DFT results

At the GGA-PBEsol level, GeSiAs2O [Cc] ((100) biaxial strain, ε = -3.6%) shows a lattice parameter a of 10.63 angstrom, a unit-cell edge length b of 6.114 angstrom, a c-axis lattice parameter of 5.877 angstrom, a density ρ of 4.635 g/cm³, a mean nearest-neighbor separation of 1.988 angstrom and a shortest As–X distance (X in the first shell) of 2.376 angstrom.
At the GGA-PBE level, Si3Ge2Sn [P3m1] (-1% uniaxial strain along [0001]) shows a lattice parameter a of 4.071 angstrom, a c-axis lattice parameter of 9.924 angstrom, a density ρ of 4.059 g/cm³, a mean nearest-neighbor separation of 2.446 angstrom, a shortest Ge–X distance (X in the first shell) of 2.398 angstrom and a d_max from Ge to its first coordination shell of 2.570 angstrom.
According to GGA-PBE, InAlN2 [P3m1] ((0001) biaxial strain, ε = -1%) has a lattice parameter a of 3.314 angstrom, a c-axis lattice parameter of 16.51 angstrom, a density ρ of 5.386 g/cm³, a mean nearest-neighbor separation of 1.987 angstrom, a shortest Al–X distance (X in the first shell) of 1.880 angstrom and a d_max from Al to its first coordination shell of 1.993 angstrom.
At the PBE+D3(BJ) level, MoSSe [Cm] (-1.2% biaxial strain in the (100) plane) shows a lattice parameter a of 25.56 angstrom, a unit-cell edge length b of 3.173 angstrom, a c-axis lattice parameter of 5.492 angstrom, a density ρ of 6.310 g/cm³, a mean nearest-neighbor separation of 2.434 angstrom and a shortest Mo–X distance (X in the first shell) of 2.385 angstrom.
According to GGA-PBE, ScIn2AlO6 [Cm] (ε_[100] = +0.5%, uniaxial) has a lattice parameter a of 13.18 angstrom, a unit-cell edge length b of 3.269 angstrom, a c-axis lattice parameter of 6.238 angstrom, a density ρ of 5.031 g/cm³, a mean nearest-neighbor separation of 1.957 angstrom and a shortest In–X distance (X in the first shell) of 2.011 angstrom.
At the r²SCAN level, Ba2ZrTiO6 [P4/mmm] (-1% uniaxial strain along [001]) shows a lattice parameter a of 5.798 angstrom, a c-axis lattice parameter of 4.085 angstrom, a density ρ of 6.163 g/cm³, a mean nearest-neighbor separation of 2.184 angstrom, a shortest Ba–X distance (X in the first shell) of 2.895 angstrom and a d_max from Ba to its first coordination shell of 2.899 angstrom.
At the GGA-PBE level, CsYZn8 [C2/m] shows a lattice parameter a of 12.75 angstrom, a unit-cell edge length b of 4.397 angstrom, a c-axis lattice parameter of 9.367 angstrom, a density ρ of 4.893 g/cm³, a mean nearest-neighbor separation of 2.763 angstrom and a lattice angle β of the conventional cell of 105.6 degrees.
According to PBE+U, Mn2Fe3O8 [Cmce] has a lattice parameter a of 5.929 angstrom, a unit-cell edge length b of 11.73 angstrom and a c-axis lattice parameter of 8.697 angstrom.
According to PBE+U, MgMn7O8 [Cm] has a lattice parameter a of 11.72 angstrom, a unit-cell edge length b of 6.889 angstrom, a c-axis lattice parameter of 5.433 angstrom and a lattice angle β of the conventional cell of 90.20 degrees.
At the GGA-PBEsol level, TiSi5N8 [Pm] shows a lattice parameter a of 7.703 angstrom, a unit-cell edge length b of 2.949 angstrom, a c-axis lattice parameter of 7.738 angstrom, a density ρ of 3.240 g/cm³, a mean nearest-neighbor separation of 1.745 angstrom and a lattice angle β of the conventional cell of 118.9 degrees.
Measurements on Cu2HgSiSe4 (wurtz-stannite, Pmn21) find a density of 6.248 g/cm³ (300 K, X-ray). At the GGA-PBEsol level, Cu2HgSiSe4 [I-4] shows a lattice parameter a of 5.605 angstrom, a c-axis lattice parameter of 11.25 angstrom, a density ρ of 6.309 g/cm³, a mean nearest-neighbor separation of 2.380 angstrom, a shortest Se–X distance (X in the first shell) of 2.323 angstrom and a d_max from Se to its first coordination shell of 2.635 angstrom.
At the GGA-PBE level, NbTi3O8 [C222] shows a lattice parameter a of 5.465 angstrom, a unit-cell edge length b of 9.716 angstrom, a c-axis lattice parameter of 5.466 angstrom, a density ρ of 4.172 g/cm³ and a mean nearest-neighbor separation of 1.968 angstrom.
According to GGA-PBEsol, IrPt2Ni5Si8 [Pm] ((001) biaxial strain, ε = -1.2%) has a lattice parameter a of 7.699 angstrom, a unit-cell edge length b of 3.370 angstrom, a c-axis lattice parameter of 7.861 angstrom, a density ρ of 8.993 g/cm³, a mean nearest-neighbor separation of 2.291 angstrom and a shortest Ni–X distance (X in the first shell) of 2.251 angstrom.
According to GGA-PBE, HfRu2IrO8 [Pmmm] has a lattice parameter a of 3.170 angstrom, a unit-cell edge length b of 6.534 angstrom, a c-axis lattice parameter of 6.553 angstrom, a density ρ of 8.573 g/cm³ and a mean nearest-neighbor separation of 1.996 angstrom.
At the GGA-PBEsol level, PtSTe [Cm] (ε_[010] = +3%, uniaxial) shows a lattice parameter a of 10.22 angstrom, a unit-cell edge length b of 7.809 angstrom, a c-axis lattice parameter of 8.146 angstrom, a density ρ of 9.078 g/cm³, a mean nearest-neighbor separation of 2.498 angstrom and a shortest Te–X distance (X in the first shell) of 2.638 angstrom.
According to rVV10, CrNbS4 [P-6m2] ((0001) biaxial strain, ε = -1%) (remark: doubtful) has a lattice parameter a of 3.205 angstrom, a c-axis lattice parameter of 12.17 angstrom, a density ρ of 4.190 g/cm³, a mean nearest-neighbor separation of 2.407 angstrom, a shortest Nb–X distance (X in the first shell) of 2.468 angstrom and a d_max from Nb to its first coordination shell of 2.468 angstrom.